Simulation summary

amorphous-phase SiO2, reaction Si-O + NH3 → Si-NH2 + H-O of one molecule with one Si-O bond, before reaction, molecule adjacent to a single bond of length 1.63 Å selected for low TS energy, target Si bound to 4 O, departing O bound to 2 Si with a bond angle of 143°; r2SCAN+rVV10 (remark: a learned potential made the glass; other bonds change too); Si···O separation of the attacked centre and the leaving atom: 1.63 Å; separation between the Si under attack and the incoming molecule's N: 4.97 Å; distance between the N of the molecule and the transferred H: 1.02 Å; distance between the leaving O and the transferred H: 3.47 Å
low-k organosilicate glass (SiCOH) with a 2:3 CH3:Si ratio (Si27C18O45H54 supercell), reaction Si-O + HBr → Si-Br + H-O of one molecule with one Si-O bond, at the TS for cleavage of one typical Si–O bond (length 1.62 Å, Si–O–Si angle 139°, Si center bound to 4 O, departing O to 2 Si); r2SCAN+rVV10 (remark: the glass is a bond-switching model); Si···O separation of the attacked centre and the leaving atom: 1.84 Å; separation between the Si under attack and the incoming molecule's Br: 2.69 Å; distance between the Br of the molecule and the transferred H: 2.01 Å; distance between the leaving O and the transferred H: 1.01 Å
amorphous SiO2 containing one OH for every six silicon atoms (simulated as Si36O75H6), reaction Si-OH + NH3 → Si-NH2 + H2O of one molecule with one Si-OH bond, at one 1.61 Å bond picked as typical, with the attacked Si bonded to 4 O, and the leaving O to 1 H and 1 Si at an angle of 123° to the bond, with the molecule beside it, before it reacts; r2SCAN+rVV10 (remark: the glass is a bond-switching model); Si···O separation of the attacked centre and the leaving atom: 1.61 Å; separation between the Si under attack and the incoming molecule's N: 4.95 Å; distance between the N of the molecule and the transferred H: 1.02 Å; distance between the leaving O and the transferred H: 3.35 Å
glassy phosphosilicate network of composition Si32P4O74 with 0.125 P atoms per Si, reaction Si-O + HBr → Si-Br + H-O of one molecule with one Si-O bond, at the saddle point for breaking one 1.63 Å bond between the attacked Si (bonded to 4 O) and the leaving O (bonded to 2 Si, bond angle 126°), selected for its low transition state; r2SCAN+rVV10 (remark: the glass is a bond-switching model; the attacked bond doesn't fully break); Si···O separation of the attacked centre and the leaving atom: 1.78 Å; separation between the Si under attack and the incoming molecule's Br: 2.87 Å; distance between the Br of the molecule and the transferred H: 1.88 Å; distance between the leaving O and the transferred H: 1.06 Å
fluorinated silica glass (SiOF) at 7 at.% F (simulated as Si36F8O68), reaction Si-O + H2O → Si-OH + H-O of one molecule with one Si-O bond, with the unreacted molecule near a typical 1.62 Å bond between the Si to be attacked (4 O neighbors) and the leaving O (2 Si neighbors, bond angle 150°); r2SCAN+rVV10 (remark: the glass is a bond-switching model); Si···O separation of the attacked centre and the leaving atom: 1.62 Å; separation between the Si under attack and the incoming molecule's O: 3.70 Å; distance between the O of the molecule and the transferred H: 0.97 Å; distance between the leaving O and the transferred H: 3.88 Å
low-k organosilicate glass (SiCOH) with a 1:3 CH3:Si ratio (Si30C10O55H30 supercell), reaction Si-O + HF → Si-F + H-O of one molecule with one Si-O bond, in the product state for one 1.64 Å bond selected for its low-energy transition state, attacked Si coordinated to 3 O and 1 C, leaving O to 2 Si at 124° to that bond; r2SCAN+rVV10 (remark: the glass is a bond-switching model); Si···O separation of the attacked centre and the leaving atom: 3.37 Å; separation between the Si under attack and the incoming molecule's F: 1.60 Å; distance between the F of the molecule and the transferred H: 2.14 Å; distance between the leaving O and the transferred H: 0.96 Å
organosilicate glass (SiCOH) with CH3/Si = 1 (Si22C22O33H66 model), reaction Si-O + NH3 → Si-NH2 + H-O of one molecule with one Si-O bond, in the reaction product, for a 1.63 Å bond chosen as representative, where the Si under attack was bound to 3 O and 1 C and the departing O to 2 Si at 148° to the bond; r2SCAN+rVV10 (remark: the glass is a bond-switching model); Si···O separation of the attacked centre and the leaving atom: 3.41 Å; separation between the Si under attack and the incoming molecule's N: 1.74 Å; distance between the N of the molecule and the transferred H: 1.70 Å; distance between the leaving O and the transferred H: 1.00 Å
amorphous-phase La2Si2O7, reaction Si-O + H2O → Si-OH + H-O of one molecule with one Si-O bond, at one 1.6 Å bond picked as typical, with the attacked Si bonded to 4 O, and the leaving O to 1 Si and 2 La at angles of 124° and 134° to the bond, with the molecule beside it, before it reacts; r2SCAN+rVV10 (remark: a learned potential made the glass; other bonds change too); Si···O separation of the attacked centre and the leaving atom: 1.60 Å; separation between the Si under attack and the incoming molecule's O: 3.71 Å; distance between the O of the molecule and the transferred H: 1.00 Å; distance between the leaving O and the transferred H: 1.68 Å